Computed values

r²SCAN predicts that an extra Sn atom in hydrogenated amorphous silicon carbonitride (SiCN:H) with 39% H (charge +1, mean over cells' lowest sites) (remark: this method missed its lab check; the glass is a bond-switching model) has a distance from Sn to its nearest neighbor of 2.30 Å.

rev-vdW-DF2 predicts that adsorbed H atom (H_ad) on free-standing monolayer 1T-ZrS$_{2}$ (remark: depends on the cell's size; the same atoms are lower as another defect; such values missed their lab check) has a (0/-) CTL above the VBM of 1.69 eV, a (0/-) CTL below the CBM of -0.56 eV and a (0/-1) charge transition level relative to the vacuum level of -4.90 eV.

optB88-vdW//rev-vdW-DF2 gives hydrogen loss from the Cp ligand on Al/Sc-terminated Al$_{3}$Sc(111) (C₅H₅* → cyclo[CCHCHCHCH]* + H*) (remark: not checked against measurements) a ΔE$_{rxn}$ (species adsorbed separately) of 0.10 eV.

CCSD(T)//ωB97X-D3(BJ) gives the gas-phase dissociation GaH3(NHMe2) → GaH2(NHMe2) + H (remark: not checked against measurements) a D_0 of 3.58 eV.